First-principles data

## copper manganese vanadium oxide (CuMnVO4) [No. 63], tin at the vanadium position, 1 in 4
DFT-r2SCAN results
remark: not the ground state
cell parameter a: 5.813 angstrom
cell length b: 8.712 angstrom
c-axis length: 6.443 angstrom
average bond length at the dopant site (4 nearest neighbors): 1.959 angstrom
atomic volume change ΔΩ/Ω_0: 1.947 %

## gadolinium manganese silicide (GdMnSi) [No. 129], germanium at the silicon position, 1 in 8
PBEsol+DMFT results
largest long-lived d-shell local moment in the paramagnetic state: 2.056 μ_B
maximum short-time (τ = 0) d-shell moment: 2.689 μ_B

## intermetallic NiAuSn4 [No. 123]
r²SCAN+rVV10 results
mean atomic volume: 22.3 Å3/atom

## intermetallic Ba4Sr2Ca3 [No. 12], (010)-oriented surface, 4.7 Å film
DFT-PBEsol results
work function φ: 2.41 eV

## intermetallic Cr3Ru [No. 123]
DFT-r2SCAN results
remark: doubtful
mean atomic volume: 12.9 Å3/atom

## scandium chromium telluride (ScCr2Te4) [No. 12], (001)-oriented surface, 12.2 Å film
TASK results
work function φ: 5.12 eV

## intermetallic Ca2MnPd9 [No. 123]
DFT-r2SCAN results
cell parameter a: 4.039 angstrom
c-axis length: 12.02 angstrom

## Pt2AuCu [P63/mmc]
r²SCAN+SOC results
density of states within about 0.4 eV of the Fermi energy: 0.551 states/eV per atom

## platinum gold tin antimonide (PtAu5Sn6Sb6) [No. 1], middle pair
DFT-PBEsol results
remark: doubtful: the reference from which the result counts may be unsound
energy change ΔE on forming the pair from isolated defects: -0.083 eV

## BrCuINa [No. 156], (11-20)-oriented surface, 6.5 Å film
DFT-HSE06 results
ionization potential: 6.34 eV

## Ag2GeK2Se4 [No. 70], (001)-oriented surface, 10.7 Å film
rSCAN results
remark: doubtful: it includes the strain energy of another functional's geometry
E_surf: 0.20 J m-2

## BaCaMnTe3 [Cmcm]
DFT (LDA) results
remark: not the ground state
largest on-site spin moment: 4.323 μ_B

## V6MoAl [Pm-3], Sn substituting for Al, 1 in 4
BEEF-vdW results
density of states within about 0.4 eV of the Fermi energy: 1.113 states/eV per atom

## scandium tin oxide (Sc6Sn2O) [No. 225], (111)-oriented surface, 5.1 Å film
DFT-r2SCAN results
density of states within about 0.2 eV of the Fermi energy: 1.112 states/eV per atom

## AgAuBa4N2Rh2 [No. 139]
mBEEF results
density of states within about 0.4 eV of the Fermi energy: 0.387 states/eV per atom
enthalpy of mixing ΔH_mix from the P4/mmm end members Ba2RhAgN and Ba2RhAuN: -0.013 meV/atom

## intermetallic V5MoFe4 [No. 123], (110)-oriented surface, 8.2 Å film
vdW-DF2 results
remark: doubtful
density of states within about 0.2 eV of the Fermi energy: 1.274 states/eV per atom
spin polarization ratio near the Fermi energy: 6.63 %
largest on-site spin moment: 1.448 μ_B

## Ru2GeSn [P4/mmm], (110) surface, 6.5 Å film
v2-sregTM results
theoretical bandgap energy: 0.00 eV

## I2SSr2 [No. 12]
rev-vdW-DF2 results
mean atomic volume: 36.7 Å3/atom

## lutetium scandium niobium silicide (LuSc3Nb4Si4) [No. 107]
DFT-r2SCAN results
volumetric mass density: 5.819 g/cc
mean nearest-neighbour distance: 2.765 angstrom
cell parameter a: 5.535 angstrom
c-axis length: 14.79 angstrom
mean interatomic distance between scandium and its 5 nearest neighbouring atoms: 2.861 angstrom
mean interatomic distance between lutetium and its 5 nearest neighbouring atoms: 2.866 angstrom

## Br2Cl4KV2 [No. 5]
DFT-HSE06 results
largest on-site spin moment: 2.627 μ_B

## trirutile O6Ta2V
DFT (LDA) results
remark: not the ground state; doubtful: the moment doesn't fit the electron count, so bands are partly filled on this k-mesh
largest on-site spin moment: 2.178 μ_B

## Hf4C2SiGe [P-6m2]
r²SCAN+rVV10 results
density of states within about 0.4 eV of the Fermi energy: 0.344 states/eV per atom

## C6NbSi3Ta2 [No. 156], germanium at the carbon position (site 6 of 6), 1 in 24
DFT-PBEsol results
density of states within about 0.4 eV of the Fermi energy: 0.228 states/eV per atom

## ordered Sn0.4Ge0.6Se0.8Te0.2 [No. 8], neutral missing tin atom (next to 5 Se and 1 Te), 30-atom cell
DFT-PBEsol results
average outward displacement of the defect's nearest neighbors: 0.001 angstrom
largest displacement of a host atom: 0.209 angstrom